Calculations on S on O's site next to a vacancy of O in alpha-Al2O3 (space group R-3c) (in the lowest form on its migration path) with DFT (r2SCAN) (remark: a rival form or path lies close; not checked against measurements) yield a lowest principal value of the elastic dipole (positive if it expands the crystal) (charge +2, Fermi level at the valence band top) of 12.3 eV, a middle principal value of the elastic dipole (positive if it expands the crystal) (charge +2, Fermi level at the valence band top) of 21.6 eV and a highest principal value of the elastic dipole (positive if it expands the crystal) (charge +2, Fermi level at the valence band top) of 43.7 eV.
With DFT (r2SCAN), we obtain for an O atom (bonded to 1 In and 2 Ga; to 1 In and 3 Ga without the defect; 2.02 Å from the defect) at an O vacancy (charge 0; the missing O was bonded to 2 Ga and 1 Zn; nearest metals Ga at 1.3 Å, Zn at 1.9 Å, Ga at 2.5 Å, Ga at 3.1 Å and Zn at 3.4 Å) in amorphous InGaZnO4 (remark: not checked against measurements; a learned potential made the glass; with the core hole its sign may differ) an initial-state O 1s binding-energy shift (relative to its element's mean in the defect-free film) of -0.07 eV and an initial-state O 1s binding-energy shift (relative to the same atom without the defect) of 0.19 eV.
With r2SCAN+rVV10//rev-vdW-DF2, we obtain for the Co(CO)<sub>3</sub>(NO) adsorbate on the Co/Si-terminated CoSi(100) facet (remark: the same calculation in rev-vdW-DF2 missed its lab check; a pose with a barely broken bond is lower; some starts fell apart, so it may be short-lived; the slab's lower magnetic state isn't used) an adsorption energy (negative if bound) of -2.33 eV and a formation energy (against Co(s), CH4(g), H2O(g), NH3(g) and H2(g)) of 7.72 eV.
Calculations on a C atom (in C7H12HfNO2; bonded to H, 2 C and Hf; one of 5 alike) of the adsorbed product of the step O-Hf(C5H5)(NMe2)2* + H2O2 → O-Hf(C5H5)(NMe2)(OOH)* + HNMe2 (earlier: HfCp(NMe2)3 binds at O-H and loses NMe2 as HNMe2) on α-cristobalite SiO2(101) with 4.9 single silanols per nm² (coverage 0.61 per nm²) with PBEsol ΔSCF on r2SCAN+rVV10 geometries (remark: not checked against measurements; the product may have lower forms) yield a core-level C 1s binding-energy shift (relative to C bonded to H, 2 C and Hf in gaseous HfCp(NMe2)3) of 0.06 eV.
With r2SCAN on r2SCAN+rVV10 geometries, we obtain for a surface Ge atom (bonded to H and 3 Ge; 0.5 Å below the adsorbate-free surface's top heavy atom) beside reacted AsH3 (split into AsH2 (on Ge) and H (on Ge)) on bare Ge(100), with buckled dimers (p(2×2)) (coverage 0.78 per nm²) (remark: other products may be lower) a Bader charge of Ge (ground state) of 0.30 e and a Bader charge of Ge (with the core hole, counting its charge) of -0.01 e.
Calculations on the reaction Si-N + HF → Si-F + H-N of one molecule with one Si-N bond in amorphous hydrogenated silicon carbonitride (a-SiCN:H) containing 39 at.% hydrogen (Si<sub>36</sub>N<sub>22</sub>C<sub>28</sub>H<sub>54</sub> model) (local environment of one bond selected as typical: 1.72 Å long, 3 N and 1 C on the attacked Si, 1 H and 2 Si on the outgoing N, whose other bonds lie at 118° and 128° to it) with rev-vdW-DF2 on r2SCAN+rVV10 geometries (remark: the same calculation in r2SCAN+rVV10 missed its lab check on reaction energies; the glass is a bond-switching model) yield a reaction energy (from the free gas and the empty glass, negative if favourable) of -0.32 eV.
Calculations on MgO in the rock-salt structure with Be occupying 4 of the 16 Mg sites in the cell (one quasi-random cell, (001) film at -2% biaxial strain, space group P1, pseudocubic axes a ≤ b, single domain at 0 K and fixed strain) with DFT (PBEsol) (remark: the same calculation in r2SCAN+rVV10 missed its lab check; r2SCAN+rVV10 misses the rise in permittivity seen in real (Be,Mg)O films) yield a lowest principal static permittivity of 8.27, a middle principal static permittivity of 9.79 and a highest principal static permittivity of 13.7.
Calculations on an isolated pair of neutral Kr and Bi atoms (lowest electronic state found, classical scattering by the repulsive part of the potential, by centre-of-mass energy) with scalar-relativistic CCSD(T) (remark: not checked against measurements) yield a momentum-transfer cross section (at 100 eV) of 5.80 Å², a momentum-transfer cross section (at 300 eV) of 3.60 Å², a momentum-transfer cross section (at 1000 eV) of 2.02 Å² and a momentum-transfer cross section (at 3000 eV) of 1.10 Å².